## CaPb$_{2}$Sn$_{3}$O$_{9}$ (space group P4mm, #99)
optB88-vdW results
remark: doubtful: it includes the strain energy of another functional's geometry
ΔE$_{f}$: -1.84 eV atom⁻¹

## PbCdSSe (space group R3m)
rev-vdW-DF2 results
electron band mass: 0.21 m_0